Simulation summary

1. thortveitite-type scandium digermanate, (100) biaxial strain, ε = -1.5%: HSE06 theoretical smallest direct gap 6.423 eV, strain energy per atom 3.726 meV atom⁻¹, average in-plane normal stress (+ tensile, − compressive) -3.196 GPa
2. AuMoTa2 (Fm-3m): HSE06 density of states within about 0.2 eV of the Fermi energy 0.522 states/eV per atom, mean Fermi velocity ⟨vF⟩ 4.995 10⁵ m/s, G_VRH 45.71 GPa, E_VRH 128.6 GPa, C11 245.7 GPa, C12 221.2 GPa
3. GaFe3Si2 (P6/mmm), (0001) biaxial strain, ε = +1.6%: HSE06 total magnetic moment per atom 0.00 μB per atom
4. NbS (niobium(II) sulfide) (P-6m2), +2% (10-10) biaxial strain, out-of-plane dimension fixed: SevenNet-0 (machine-learned potential) strain energy per atom 16.56 meV atom⁻¹, average in-plane normal stress (+ tensile, − compressive) 7.853 GPa
5. AlNiTi (P63/mmc): r2SCAN formation energy per atom -0.52 eV atom⁻¹
6. Sn2Cd3BaO8 (Pm): r2SCAN+D3(BJ) mean electronic dielectric constant ε∞ 4.546, long-wavelength refractive index n∞ averaged over polarisation directions 2.132
7. LuBrI2 (P21/m), (010) biaxial strain, ε = -1.5%: HSE06+D3(BJ) (remark: without LO-TO splitting) highest phonon wavenumber at q = 0 (without LO–TO splitting) 167 cm-1
8. YZr2N3 (I4/mmm), -0.5% biaxial strain in the (001) plane: r2SCAN unit-cell parameter a 3.295 angstrom, cell length c 14.04 angstrom, theoretical density 6.827 g cm⁻³, avg. NN distance rNN 2.284 angstrom, shortest Y–neighbor distance in the first coordination shell 2.330 angstrom, longest Y bond length in the first coordination shell 2.401 angstrom
9. NbSi (Cmcm): SOGGA density of states within about 0.2 eV of the Fermi energy 0.547 states/eV per atom, mean Fermi velocity ⟨vF⟩ 5.118 10⁵ m/s
10. SnHf3O8 (P-43m): PBEsol volume per atom 10.9 A^3/atom
11. AuRb2Cl (R-3m): SevenNet-0+D3(BJ) (machine-learned potential) (remark: doubtful: it relaxed to a cell whose proportions differ from the given one's by over 8%) lowest zone-center optical phonon frequency (negative if imaginary) 55.09 cm-1
12. SrBe2P2 (P-3m1): PBEsol (remark: doubtful) static εr 16.0